Computed values

When a Cl_C center in diamond (C) (q = +2, 1 unpaired spin) is calculated with PBEsol (remark: from a small supercell, whose images affect the defect strongly), the distance from Cl to C (the 3 nearest C) is 1.72 Å and the distance from Cl to C (the 4th nearest C) is 1.98 Å.